DFT results

Ti₂RhIr₅ [Amm2]
functional: r²SCAN
ħω_p (intraband, unscreened): 4.59 eV
minimum unscreened plasma energy over polarizations: 4.47 eV
fraction of incident sunlight absorbed by an opaque specimen: 38 %
fraction of daylight transmitted by a 10-nm-thick film: 10 %
width of the photon-energy range with hyperbolic dispersion: 0.00 eV
mean ε2 over 800–2500 nm (interband only, no Drude term): 40

C₂₂H₂₀Br₂N₄O₆S₂ [P-1]
functional: r²SCAN+rVV10
absolute value of eQV_zz/h at the bromine nucleus: 570 MHz
highest nuclear quadrupole resonance frequency of bromine: 286 MHz

AgAlS₂ [R3m]
functional: r²SCAN shifted to the HSE06 gap
energy at which direct absorption first reaches 1 per micrometre: 2.86 eV
calculated optical absorption onset relative to E_g: 0.15 eV
energy at which direct absorption first reaches 10 per micrometre: 3.69 eV
direct optical absorption coefficient α at λ = 589 nm: 0.00 per μm
ideal PCE at 0.5 μm absorber thickness (direct transitions only): 5.7 %

CuFe(PO₄)₂ [P1]
functional: r²SCAN+U
atomic volume: 11.8 Å³/atom

Ca2YBiO6 [R3]
functional: r²SCAN
Bader partial charge averaged over Ca sites: 1.60 e
Bader partial charge averaged over Y sites: 2.23 e
Bader partial charge averaged over Bi sites: 2.58 e
Bader partial charge averaged over O sites: -1.33 e

Ce2TeSe3 [Pma2]
functional: r²SCAN+rVV10
nearest-neighbour Te–Se distance: 2.80 Å
nearest-neighbour Ce–Se distance: 3.01 Å

KLaGeS₄ [P2₁]
functional: r²SCAN+rVV10
ratio of bulk modulus to shear modulus: 1.68
P-wave velocity V_P: 3.60 km/s
shear-wave speed c_s: 2.07 km/s
v_m: 2.30 km/s
θ_D: 231 K
lower limit of lattice thermal conductivity: 0.49 W/(m·K)

Ca2Co2RhIr2B4 [Fmmm], 193Ir Mössbauer spectrum
functional: r²SCAN
Ir IS vs. Ir metal: 0.14 mm/s

Pd₃Cu₂Al [Cmmm]
functional: r²SCAN
mean ε2 over 800–2500 nm (interband only, no Drude term): 33

Sr₃LaFe₂O₈ [Amm2]
functional: r²SCAN+U
shear modulus G: 74.6 GPa
elastic modulus (E): 189 GPa
Poisson's ratio σ: 0.27
volumetric mass density: 5.68 g cm⁻³
B: 135 GPa
universal anisotropy: 0.04

Co₄Ni₇Cu [P-3m1]
functional: r²SCAN
net spin moment: 1.03 Bohr magnetons per atom

RbSeS2 [P1]
functional: r²SCAN+rVV10
energy above the hull (EAH): 61 meV per atom
E_coh: 3.00 eV atom⁻¹
volumetric mass density: 3.20 g cm⁻³

Sr3Hf2ZrAs6 [C2/m]
functional: r²SCAN
reflectance dip wavelength: 440 nm
R_min at the reflectivity dip: 26 %

PtAu₃ [C2/m]
functional: r²SCAN
absorptive part of the interband relative permittivity at 3 eV: 9.7
absorptive part of the interband relative permittivity at 5 eV: 5.5

ZnSc₄N₃ [P6₃/mmc]
functional: r²SCAN
average Bader volume per Zn atom: 26.8 Å^3
average Bader volume per Sc atom: 9.8 Å^3
average Bader volume per N atom: 14.3 Å^3

C20H16Cl4 [P-1]
functional: r²SCAN+rVV10
effective mass m_n* for electrons 22° away from [1−10]: 4.6 m_e
effective mass m_n* for electrons 5° away from [1−11]: 8.9 m_e
electron effective mass at 27° from the a axis: 14 m_e

Ag2GeTe2S [Cmc21]
functional: r²SCAN + SOC
valence-band spin-splitting energy: 7 meV
conduction band spin-splitting energy: 46 meV
CB spin-splitting coefficient α: 1.3 eV Å

Sc2Mg2Au3 [R-3m]
functional: r²SCAN
absorptive part of the interband relative permittivity at 0.5 eV: 41
absorptive part of the interband relative permittivity at 0.75 eV: 46
absorptive part of the interband relative permittivity at 1 eV: 55
absorptive part of the interband relative permittivity at 1.25 eV: 41
absorptive part of the interband relative permittivity at 1.5 eV: 26
absorptive part of the interband relative permittivity at 2 eV: 16

Mn₅Rh₃ [Cmmm]
functional: r²SCAN
nearest-neighbour Mn–Rh distance: 2.61 Å
minimum Mn–Mn interatomic distance: 2.65 Å

Zr4Ti2Ga3C3 [C2/c]
functional: r²SCAN
V_zz at the Ti nucleus: 1.48 ×10²¹ V/m²
Ti quadrupolar asymmetry parameter η_Q: 0.04
absolute value of eQV_zz/h at the titanium nucleus: 8.81 MHz
highest nuclear quadrupole resonance frequency of titanium: 1.89 MHz

YAg₈In₃ [P3m1]
functional: r²SCAN
450 nm reflectance: 73 %
550 nm reflectance: 77 %
633 nm reflectance: 78 %
650 nm reflectance: 78 %

Sr₄Nb₅O₁₅ [C2/m]
functional: r²SCAN
resistivity × MFP, worst axis: 22.7 ×10⁻¹⁶ Ω m²

TlHgRuCl₆ [C2]
functional: r²SCAN+rVV10
heat of formation: -0.90 eV atom⁻¹

Ni₃RhO₆ [R-3]
functional: HSE06
maximum absolute local magnetic moment on Ni (atomic-sphere integration): 1.51 μB
maximum absolute local magnetic moment on Rh (atomic-sphere integration): 0.99 μB
maximum absolute local magnetic moment on O (atomic-sphere integration): 0.11 μB